Q: What does r2SCAN meta-GGA give for an O atom (bonded to 4 Zn; 3.42 Å from the defect) at an O vacancy (charge +2; the missing O was bonded to 2 Ga and 1 Zn; nearest metals Ga at 2.1 Å, Zn at 2.2 Å, Ga at 2.6 Å, Zn at 3.0 Å and In at 3.2 Å) in amorphous InGaZnO₄ (remark: not checked against measurements; a learned potential made the glass; without the cell's charged background, about 0.2 eV higher per unit of positive charge; with the core hole its sign may differ)?
A: The initial-state O 1s core-level binding energy shift relative to the O average in the defect-free film is -0.13 eV and the O 1s BE shift (initial state only, same atom, defective minus pristine) is 0.07 eV.